Computed values

Calculations on an In atom (bonded to 5 O at 2.08 to 2.24 Å) in a-InGaZnO (In:Ga:Zn = 5:1:6) (defect-free, quenched sample 1) with DFT (r2SCAN) (remark: such values missed their lab check, which had only other elements; a learned potential made the glass) yield an indium-115 quadrupolar coupling C_Q of -159 MHz and an asymmetry parameter η of the electric field gradient tensor of 0.72. With HSE06 on r2SCAN geometries, we obtain for an In atom (bonded to 6 O at 2.15 to 2.25 Å) in amorphous In-Ga-Zn oxide (In:Ga:Zn = 4:2:3) (defect-free, quenched sample 3) (remark: such values missed their lab check, which had only other elements; a learned potential made the glass; the sign means little, as η is near 1) an indium-115 quadrupolar coupling C_Q of -90 MHz. Calculations on an In atom (bonded to 5 O and 1 H; to 6 O without the defect; 2.22 Å from the defect) at an O vacancy holding one H (charge +1; as H on metal; the missing O was bonded to 3 In; nearest metals In at 2.0 Å, In at 2.1 Å, In at 2.2 Å, In at 3.2 Å and Ga at 3.6 Å) in a-InGaZnO (In:Ga:Zn = 3:1:1) with HSE06 on r2SCAN geometries (remark: such values missed their lab check, which had only other elements; a learned potential made the glass) yield an indium-115 quadrupolar coupling C_Q of -357 MHz. Calculations on an In atom (bonded to 5 O at 2.05 to 2.40 Å) in a-InGaZnO (In:Ga:Zn = 2:1:1) (defect-free, quenched sample 7) with LAK on r2SCAN geometries (remark: such values missed their lab check, which had only other elements; a learned potential made the glass) yield an indium-115 quadrupolar coupling C_Q of -237 MHz. With HSE06 on r2SCAN geometries, we obtain for an In atom (bonded to 5 O; 3.54 Å from the defect) at an O vacancy (charge +2; the missing O was bonded to 2 In and 1 Zn; nearest metals In at 2.2 Å, Zn at 2.3 Å, In at 2.4 Å, Ga at 3.2 Å and In at 3.5 Å) in InGaZnO$_{4}$ in a low-density amorphous state at 4.75 g/cm³ (remark: such values missed their lab check, which had only other elements; a learned potential made the glass; includes a lasting rearrangement of the glass) an indium-115 quadrupolar coupling C_Q of 380 MHz. With HSE06 on r2SCAN geometries, we obtain for an In atom (bonded to 6 O at 2.18 to 2.31 Å) in a-InGaZnO (In:Ga:Zn = 5:1:3) (defect-free, quenched sample 3) (remark: such values missed their lab check, which had only other elements; a learned potential made the glass) an indium-115 quadrupolar coupling C_Q of -85 MHz. Calculations on an In atom (bonded to 6 O; to 5 O without the defect; 2.47 Å from the defect) at interstitial H (charge -1; as a hydroxyl; nearest metals Zn at 2.4 Å, In at 2.5 Å, Zn at 2.6 Å, In at 2.6 Å and Zn at 2.8 Å) in amorphous In-Zn-O with In:Zn = 1:3 with DFT (r2SCAN) (remark: such values missed their lab check, which had only other elements; a learned potential made the glass; metals trap two of the electrons, and in HSE06 such forms are almost never as stable as charge +1; includes a lasting rearrangement of the glass) yield an indium-115 quadrupolar coupling C_Q of 132 MHz and an asymmetry parameter η of the electric field gradient tensor of 0.60. Calculations on an In atom (bonded to 5 O; 3.06 Å from the defect) at interstitial H (charge +1; as a hydroxyl; nearest metals In at 2.9 Å, In at 2.9 Å, In at 2.9 Å, In at 3.1 Å and In at 3.1 Å) in amorphous-phase In$_{2}$O$_{3}$ with HSE06 on r2SCAN geometries (remark: such values missed their lab check, which had only other elements; a learned potential made the glass) yield an indium-115 quadrupolar coupling C_Q of -183 MHz. With HSE06 on r2SCAN geometries, we obtain for an In atom (bonded to 5 O and 1 H; to 6 O without the defect; 2.05 Å from the defect) at an O vacancy holding one H (charge +1; as H on metal; the missing O was bonded to 3 In and 1 Zn; nearest metals Zn at 2.1 Å, In at 2.1 Å, In at 2.6 Å, In at 3.1 Å and In at 3.2 Å) in amorphous In-Zn-O with In:Zn = 1:2 (remark: such values missed their lab check, which had only other elements; a learned potential made the glass) an indium-115 quadrupolar coupling C_Q of -284 MHz. Calculations on an In atom (bonded to 6 O at 2.10 to 2.28 Å) in amorphous In-Ga-Zn oxide (In:Ga:Zn = 10:1:1) (defect-free, quenched sample 2) with LAK on r2SCAN geometries (remark: such values missed their lab check, which had only other elements; a learned potential made the glass) yield an indium-115 quadrupolar coupling C_Q of 79 MHz. With HSE06 on r2SCAN geometries, we obtain for an In atom (bonded to 6 O; 3.32 Å from the defect) at interstitial H (charge -1; as H on metal; nearest metals Ga at 1.5 Å, In at 2.3 Å, Zn at 2.5 Å, Zn at 2.5 Å and Zn at 3.1 Å) in amorphous In-Ga-Zn oxide (In:Ga:Zn = 1:1:4) (remark: such values missed their lab check, which had only other elements; a learned potential made the glass; usually not the lowest form at this charge; includes a lasting rearrangement of the glass) an indium-115 quadrupolar coupling C_Q of 195 MHz. Calculations on an In atom (bonded to 6 O; 2.72 Å from the defect) at interstitial H (charge +1; as a hydroxyl; nearest metals In at 2.5 Å, In at 2.7 Å, In at 2.7 Å, Ga at 2.8 Å and Ga at 2.9 Å) in amorphous In-Ga oxide (In:Ga = 3:1) with LAK on r2SCAN geometries (remark: such values missed their lab check, which had only other elements; a learned potential made the glass; includes a lasting rearrangement of the glass) yield an indium-115 quadrupolar coupling C_Q of 132 MHz. With LAK on r2SCAN geometries, we obtain for an In atom (bonded to 6 O; 3.45 Å from the defect) at an O vacancy (charge +2; the missing O was bonded to 1 In, 1 Ga and 2 Zn; nearest metals Zn at 2.3 Å, In at 2.7 Å, Zn at 2.7 Å, Ga at 2.9 Å and Ga at 3.3 Å) in amorphous In-Ga-Zn oxide (In:Ga:Zn = 3:1:2) (remark: such values missed their lab check, which had only other elements; a learned potential made the glass) an indium-115 quadrupolar coupling C_Q of -220 MHz. Calculations on an In atom (bonded to 5 O at 2.08 to 2.24 Å) (the lower in coupling of 2 such) in amorphous In-Zn oxide (In:Zn = 5:1) (defect-free, quenched sample 2) with LAK on r2SCAN geometries (remark: such values missed their lab check, which had only other elements; a learned potential made the glass) yield an indium-115 quadrupolar coupling C_Q of 239 MHz. With DFT (r2SCAN), we obtain for an In atom (bonded to 5 O at 2.05 to 2.34 Å) in a-InGaZnO (In:Ga:Zn = 4:1:1) (defect-free, quenched sample 3) (remark: such values missed their lab check, which had only other elements; a learned potential made the glass) an indium-115 quadrupolar coupling C_Q of 248 MHz and an asymmetry parameter η of the electric field gradient tensor of 0.84. With DFT (r2SCAN), we obtain for an In atom (bonded to 5 O; to 6 O without the defect; 2.33 Å from the defect) at an O vacancy (charge 0; the missing O was bonded to 2 In and 1 Ga; nearest metals In at 2.2 Å, In at 2.3 Å, Ga at 2.9 Å, In at 3.0 Å and Zn at 3.4 Å) in a-InGaZnO (In:Ga:Zn = 2:3:1) (remark: such values missed their lab check, which had only other elements; a learned potential made the glass; it may ionize in a larger cell; the sign means little, as η is near 1) an indium-115 quadrupolar coupling C_Q of 365 MHz and an asymmetry parameter η of the electric field gradient tensor of 0.95.